DFT results

Mn2CoAl3 [P4/mmm], neutral Co-on-Mn antisite, 24-atom cell by r²SCAN => density of electronic states g(E) within roughly 0.4 eV on either side of the Fermi level 0.459 states/eV per atom, spin polarization ratio near the Fermi energy -27.81 %, net magnetic moment of the simulation cell (spin only) 20.35 μ_B, largest atomic spin magnetic moment 3.192 μ_B
Ta₂WAlC₂ [P3m1], Hf_{Ta} defect (site 3 of 4), 1 of 16 replaced by GGA-PBEsol (remark: doubtful: the cells may differ in a second way, such as a distortion that only some of them made, so their differences needn't come from the stated change) => density of electronic states g(E) within roughly 0.4 eV on either side of the Fermi level 0.353 states/eV per atom
Nb₆C₃N [R3] by MS-PBEl => density of electronic states g(E) within roughly 0.4 eV on either side of the Fermi level 0.431 states/eV per atom
Mo₄Cr₃ [Cmmm] by GGA-PBEsol => density of electronic states g(E) within roughly 0.4 eV on either side of the Fermi level 0.975 states/eV per atom
Ti₅TaIr₂ [P4̄m2], Ru_{Ir} defect, 1 of 8 replaced by r²SCAN+rVV10 => density of electronic states g(E) within roughly 0.4 eV on either side of the Fermi level 1.093 states/eV per atom
Sc₂Ga₂Al [P4/mbm], neutral V_{Al} defect, periodic cell with 30 atoms by HISS => density of electronic states g(E) within roughly 0.4 eV on either side of the Fermi level 0.363 states/eV per atom
Sc₂TaRh₉ [P4/mmm], neutral V_{Ta} defect, periodic cell with 48 atoms by OFR2 => density of electronic states g(E) within roughly 0.4 eV on either side of the Fermi level 0.953 states/eV per atom
Co2AlSi [Fm-3m], As substituting for Si, 1 in 8 by optPBE-vdW => density of electronic states g(E) within roughly 0.4 eV on either side of the Fermi level 0.461 states/eV per atom, spin polarization ratio near the Fermi energy 10.26 %, net magnetic moment of the simulation cell (spin only) 9.963 μ_B, largest atomic spin magnetic moment 0.661 μ_B
TaW5Mo2 [Pbam], neutral W vacancy (site 1 of 3), 32-atom cell by MS-B86bl => density of electronic states g(E) within roughly 0.4 eV on either side of the Fermi level 0.546 states/eV per atom
BaMg₆Ag₂ [P4/mmm], In_{Mg} defect (site 2 of 3), 2.08% In doping by r²SCAN => density of electronic states g(E) within roughly 0.4 eV on either side of the Fermi level 0.464 states/eV per atom
rock-salt indium phosphide by BLYP (remark: doubtful) => density of electronic states g(E) within roughly 0.4 eV on either side of the Fermi level 0.438 states/eV per atom
KAg₂ [P6₃/mmc], La_{K} defect, 1 of 12 replaced by GGA-PBEsol => density of electronic states g(E) within roughly 0.4 eV on either side of the Fermi level 0.337 states/eV per atom